Simulation summary

Compound; System; Method; Remark; Transition level ε(+2/+1) measured from the VBM [eV]; Transition level ε(+2/+1) measured down from the CBM [eV]; Transition level ε(+1/0) measured from the VBM [eV]; Transition level ε(+1/0) measured down from the CBM [eV]
elemental silicon-I; interstitial vanadium atom; r2SCAN with HSE06 band edges; "a lower state may be missing; less sure for a partly filled d or f shell"; 0.43; 0.71; 0.86; 0.28